Formula  Symmetry  System  Functional  Remark  Heat of formation [eV/atom]
As4Nb5Pd4  I4/m  -  vdW-DF2  doubtful: it includes the strain energy of another functional's geometry  -0.17
Al2NiPtTi2  P-6m2  -  PBEsol  -  -0.71
Ga6Te3SeS2  Cm  sheet, 1 layer  PET-OMat-S+D3(BJ) (machine-learned potential)  -  -0.39
CuMgP2Y  P3m1  -  WC  doubtful: it includes the strain energy of another functional's geometry  -0.93
Cu4Pd  C2/m  -  r²SCAN+rVV10  -  -0.07
Ba4Pt4Ga6SnPb  P1  -  PBEsol  -  -0.70
F3Fr2HNi  Fmm2  -  HSE06  -  -1.94
AlCo8Nb2Ti  Fmm2  -  PBEsol  -  -0.29
In2IrMg4Pd  P-6m2  -  LDA  doubtful: it includes the strain energy of another functional's geometry  -0.37
As4SiSnZn2  I-42m  -  HSE06  -  -0.26
AgHg2InSe4  Ama2  -  PET-OMat-S (machine-learned potential)  -  -0.31
Ca6IrSr2  Fm-3m  -  optB88-vdW  doubtful: it includes the strain energy of another functional's geometry  -0.16
Ge3Sn  P2/m  -  MS-B86bl  doubtful: it includes the strain energy of another functional's geometry  0.07
GeMn2Sc2Si  Pmn21  -  HSE06  not the ground state  -0.63
Co3Cu10Ni  C2  -  HSE06  doubtful: it includes the strain energy of another functional's geometry  0.06
Ag2LaSn  P63/mmc  -  r²SCAN+SOC  doubtful: it includes the strain energy of another functional's geometry  -0.44
InRu2Ta  P4/mmm  -  PET-MAD-S 1.6 (machine-learned potential)  -  -0.42
CuRhScSi2  I-4m2  -  r²SCAN  -  -0.77
AgAu3Ga4Mg4Zr2  Pm  -  vdW-DF3-opt2  doubtful: it includes the strain energy of another functional's geometry  -0.42
BiNO4  Aem2  sheet, 1-layer  LDA  doubtful: it includes the strain energy of another functional's geometry  -0.89
In5Pt  P21/m  -  HSE06  doubtful: it includes the strain energy of another functional's geometry  -0.26
Bi2Rh2Y  Pmmn  -  PBEsol  -  -0.49
Ta3NbIr5  Imm2  -  r²SCAN+SOC  doubtful: it includes the strain energy of another functional's geometry  -0.62
LaRhNiSi2  P4/nmm  -  vdW-DF-cx  doubtful: it includes the strain energy of another functional's geometry  -0.98